{"compound": "In-Zn-O in the amorphous phase (In:Zn at. ratio 1:1)", "system": "In atom (bonded to 5 O; 2.18 Å from the defect) at an O vacancy (charge +2; the missing O was bonded to 3 In and 1 Zn; nearest metals Zn at 2.1 Å, In at 2.2 Å, In at 2.5 Å, In at 2.7 Å and Zn at 3.4 Å)", "method": "HSE06 on r2SCAN geometries", "remark": "such values missed their lab check, which had only other elements; a learned potential made the glass", "¹¹⁵In nuclear quadrupole coupling constant (C_Q) [MHz]": 321}
{"compound": "amorphous In-Ga-Zn oxide (In:Ga:Zn = 3:1:1)", "system": "In atom (bonded to 5 O and 1 H; to 5 O without the defect; 1.93 Å from the defect) at an O vacancy holding one H (charge +1; as H on metal; the missing O was bonded to 1 In and 3 Zn; nearest metals Zn at 2.0 Å, Zn at 2.1 Å, Zn at 2.4 Å, In at 2.5 Å and In at 3.0 Å)", "method": "r²SCAN", "remark": "such values missed their lab check, which had only other elements; a learned potential made the glass", "¹¹⁵In nuclear quadrupole coupling constant (C_Q) [MHz]": 262, "asymmetry parameter η of the electric field gradient tensor": 0.41}
{"compound": "amorphous In2O3", "system": "In atom (bonded to 5 O; to 6 O without the defect; 3.99 Å from the defect) at an O vacancy (charge +2; the missing O was bonded to 3 In; nearest metals In at 2.1 Å, In at 2.5 Å, In at 3.3 Å, In at 3.4 Å and In at 3.5 Å)", "method": "r²SCAN", "remark": "such values missed their lab check, which had only other elements; a learned potential made the glass; includes a lasting rearrangement of the glass", "¹¹⁵In nuclear quadrupole coupling constant (C_Q) [MHz]": 98, "asymmetry parameter η of the electric field gradient tensor": 0.25}
{"compound": "a-InGaZnO (In:Ga:Zn = 2:2:1)", "system": "In atom (bonded to 5 O at 2.11 to 2.18 Å), defect-free, quenched sample 2", "method": "r²SCAN", "remark": "such values missed their lab check, which had only other elements; a learned potential made the glass", "¹¹⁵In nuclear quadrupole coupling constant (C_Q) [MHz]": 132, "asymmetry parameter η of the electric field gradient tensor": 0.79}
{"compound": "a-InGaZnO4 (low density, 5.53 g/cc)", "system": "In atom (bonded to 6 O at 2.14 to 2.34 Å), defect-free, quenched sample 1", "method": "LAK on r2SCAN geometries", "remark": "such values missed their lab check, which had only other elements; a learned potential made the glass", "¹¹⁵In nuclear quadrupole coupling constant (C_Q) [MHz]": -150}
{"compound": "amorphous In-Ga-Zn oxide (In:Ga:Zn = 5:1:6)", "system": "In atom (bonded to 6 O; 3.98 Å from the defect) at an O vacancy (charge 0; the missing O was bonded to 2 In and 2 Zn; nearest metals Zn at 2.1 Å, In at 2.3 Å, Zn at 2.3 Å, In at 2.5 Å and Zn at 2.9 Å)", "method": "r²SCAN", "remark": "such values missed their lab check, which had only other elements; a learned potential made the glass; it may ionize in a larger cell; the sign means little, as η is near 1", "¹¹⁵In nuclear quadrupole coupling constant (C_Q) [MHz]": -131, "asymmetry parameter η of the electric field gradient tensor": 0.94}
{"compound": "amorphous In-Ga-Zn oxide (In:Ga:Zn = 4:2:3)", "system": "In atom (bonded to 5 O; 3.73 Å from the defect) at interstitial H (charge -1; as a hydroxyl; nearest metals Ga at 2.2 Å, Zn at 2.2 Å, Ga at 2.5 Å, Zn at 2.6 Å and In at 3.1 Å)", "method": "LAK on r2SCAN geometries", "remark": "such values missed their lab check, which had only other elements; a learned potential made the glass; metals trap two of the electrons, and in HSE06 such forms are almost never as stable as charge +1; includes a lasting rearrangement of the glass", "¹¹⁵In nuclear quadrupole coupling constant (C_Q) [MHz]": 329}
{"compound": "a-InGaZnO (In:Ga:Zn = 1:2:1)", "system": "In atom (bonded to 6 O; 3.48 Å from the defect) at interstitial H (charge -1; as H on metal; nearest metals In at 1.8 Å, Ga at 2.2 Å, Ga at 2.7 Å, Zn at 3.1 Å and In at 3.1 Å)", "method": "HSE06 on r2SCAN geometries", "remark": "such values missed their lab check, which had only other elements; a learned potential made the glass; usually not the lowest form at this charge", "¹¹⁵In nuclear quadrupole coupling constant (C_Q) [MHz]": 105}
{"compound": "In-Zn-O in the amorphous phase (In:Zn at. ratio 1:3)", "system": "In atom (bonded to 5 O; 2.79 Å from the defect) at interstitial H (charge -1; as a hydroxyl; nearest metals Zn at 2.2 Å, Zn at 2.3 Å, Zn at 2.4 Å, Zn at 2.6 Å and In at 2.8 Å)", "method": "HSE06 on r2SCAN geometries", "remark": "such values missed their lab check, which had only other elements; a learned potential made the glass; it may ionize in a larger cell; metals trap two of the electrons, and in HSE06 such forms are almost never as stable as charge +1", "¹¹⁵In nuclear quadrupole coupling constant (C_Q) [MHz]": -291}
{"compound": "amorphous In-Ga-Zn oxide (In:Ga:Zn = 1:1:2)", "system": "In atom (bonded to 5 O; 2.78 Å from the defect) at interstitial H (charge -1; as a hydroxyl; nearest metals Zn at 2.5 Å, Zn at 2.5 Å, Zn at 2.6 Å, Ga at 2.7 Å and In at 2.8 Å)", "method": "HSE06 on r2SCAN geometries", "remark": "such values missed their lab check, which had only other elements; a learned potential made the glass; metals trap two of the electrons, and in HSE06 such forms are almost never as stable as charge +1; includes a lasting rearrangement of the glass", "¹¹⁵In nuclear quadrupole coupling constant (C_Q) [MHz]": 262}
{"compound": "a-InGaZnO (In:Ga:Zn = 10:1:1)", "system": "In atom (neighbours O at 2.10, 2.14, 2.14 and 2.21 Å; H at 1.80 Å; nearest metal In at 3.32 Å; 1.8 Å from the defect) at an O vacancy holding one H (charge -1; as H on metal; the missing O was bonded to 4 In; nearest metals In at 1.7 Å, In at 1.9 Å, In at 2.2 Å, In at 3.1 Å and In at 3.7 Å)", "method": "LAK on r2SCAN geometries", "remark": "such values missed their lab check, which had only other elements; a learned potential made the glass; it may ionize in a larger cell; metals trap two of the electrons, and in HSE06 such forms are almost never as stable as charge +1", "¹¹⁵In nuclear quadrupole coupling constant (C_Q) [MHz]": -156, "asymmetry parameter η of the electric field gradient tensor": 0.75}
{"compound": "In-Ga-O in the amorphous phase (In:Ga at. ratio 1:1)", "system": "In atom (bonded to 5 O; 3.92 Å from the defect) at an O vacancy holding one H (charge +1; as H on metal; the missing O was bonded to 1 In and 3 Ga; nearest metals Ga at 1.8 Å, In at 2.0 Å, Ga at 2.5 Å, Ga at 2.7 Å and Ga at 3.0 Å)", "method": "HSE06 on r2SCAN geometries", "remark": "such values missed their lab check, which had only other elements; a learned potential made the glass", "¹¹⁵In nuclear quadrupole coupling constant (C_Q) [MHz]": 331}
{"compound": "a-InGaZnO (In:Ga:Zn = 3:1:2)", "system": "In atom (bonded to 5 O; 3.91 Å from the defect) at an O vacancy holding one H (charge +1; as H on metal; the missing O was bonded to 2 In and 1 Ga; nearest metals In at 2.0 Å, In at 2.4 Å, Ga at 2.4 Å, Ga at 3.2 Å and Zn at 3.5 Å)", "method": "r²SCAN", "remark": "such values missed their lab check, which had only other elements; a learned potential made the glass; the sign means little, as η is near 1", "¹¹⁵In nuclear quadrupole coupling constant (C_Q) [MHz]": 141, "asymmetry parameter η of the electric field gradient tensor": 0.97}
{"compound": "amorphous In-Ga-Zn oxide (In:Ga:Zn = 3:2:1)", "system": "In atom (bonded to 6 O; 3.60 Å from the defect) at interstitial H (charge +1; as a hydroxyl; nearest metals In at 2.4 Å, In at 2.6 Å, Ga at 2.6 Å, Ga at 2.6 Å and Zn at 2.7 Å)", "method": "LAK on r2SCAN geometries", "remark": "such values missed their lab check, which had only other elements; a learned potential made the glass", "¹¹⁵In nuclear quadrupole coupling constant (C_Q) [MHz]": 52}
{"compound": "a-InGaZnO (In:Ga:Zn = 2:1:1)", "system": "In atom (bonded to 5 O; 3.85 Å from the defect) at an O vacancy (charge 0; the missing O was bonded to 3 In and 1 Zn; nearest metals Zn at 1.7 Å, In at 2.1 Å, In at 2.1 Å, In at 2.6 Å and In at 3.5 Å)", "method": "HSE06 on r2SCAN geometries", "remark": "such values missed their lab check, which had only other elements; a learned potential made the glass; the sign means little, as η is near 1", "¹¹⁵In nuclear quadrupole coupling constant (C_Q) [MHz]": 180}
{"compound": "a-InGaZnO (In:Ga:Zn = 2:1:3)", "system": "In atom (bonded to 7 O; to 6 O without the defect; 3.96 Å from the defect) at interstitial H (charge -1; as a hydroxyl; nearest metals Zn at 2.4 Å, Ga at 2.5 Å, In at 2.7 Å, In at 2.7 Å and In at 2.7 Å)", "method": "HSE06 on r2SCAN geometries", "remark": "such values missed their lab check, which had only other elements; a learned potential made the glass; metals trap two of the electrons, and in HSE06 such forms are almost never as stable as charge +1; includes a lasting rearrangement of the glass", "¹¹⁵In nuclear quadrupole coupling constant (C_Q) [MHz]": -262}
{"compound": "a-InGaZnO (In:Ga:Zn = 2:1:2)", "system": "In atom (bonded to 5 O; 2.65 Å from the defect) at interstitial H (charge +1; as a hydroxyl; nearest metals In at 2.5 Å, In at 2.7 Å, In at 2.8 Å, Zn at 2.8 Å and In at 2.9 Å)", "method": "LAK on r2SCAN geometries", "remark": "such values missed their lab check, which had only other elements; a learned potential made the glass; includes a lasting rearrangement of the glass", "¹¹⁵In nuclear quadrupole coupling constant (C_Q) [MHz]": -235}
{"compound": "a-InGaZnO (In:Ga:Zn = 1:3:6)", "system": "In atom (bonded to 6 O at 2.07 to 2.30 Å), defect-free, quenched sample 2", "method": "HSE06 on r2SCAN geometries", "remark": "such values missed their lab check, which had only other elements; a learned potential made the glass", "¹¹⁵In nuclear quadrupole coupling constant (C_Q) [MHz]": 269}
{"compound": "a-InGaZnO (In:Ga:Zn = 4:1:1)", "system": "In atom (bonded to 5 O; 2.98 Å from the defect) at interstitial H (charge +1; as a hydroxyl; nearest metals In at 2.7 Å, Ga at 2.7 Å, In at 2.7 Å, In at 2.8 Å and In at 2.9 Å)", "method": "LAK on r2SCAN geometries", "remark": "such values missed their lab check, which had only other elements; a learned potential made the glass", "¹¹⁵In nuclear quadrupole coupling constant (C_Q) [MHz]": -286}
{"compound": "In-Ga-O in the amorphous phase (In:Ga at. ratio 3:1)", "system": "In atom (bonded to 6 O at 2.14 to 2.40 Å), defect-free, quenched sample 4", "method": "HSE06 on r2SCAN geometries", "remark": "such values missed their lab check, which had only other elements; a learned potential made the glass", "¹¹⁵In nuclear quadrupole coupling constant (C_Q) [MHz]": 123}
{"compound": "amorphous In-Ga-Zn oxide (In:Ga:Zn = 5:1:3)", "system": "In atom (bonded to 6 O at 2.12 to 2.41 Å), defect-free, quenched sample 3", "method": "r²SCAN", "remark": "such values missed their lab check, which had only other elements; a learned potential made the glass", "¹¹⁵In nuclear quadrupole coupling constant (C_Q) [MHz]": 156, "asymmetry parameter η of the electric field gradient tensor": 0.79}
{"compound": "In-Zn-O in the amorphous phase (In:Zn at. ratio 5:1)", "system": "In atom (bonded to 5 O; to 6 O without the defect; 2.62 Å from the defect) at an O vacancy holding two H (charge 0; as two H on metals; the missing O was bonded to 4 In and 1 Zn; nearest metals Zn at 1.7 Å, In at 2.4 Å, In at 2.6 Å, In at 2.7 Å and In at 2.7 Å)", "method": "HSE06 on r2SCAN geometries", "remark": "such values missed their lab check, which had only other elements; a learned potential made the glass", "¹¹⁵In nuclear quadrupole coupling constant (C_Q) [MHz]": -175}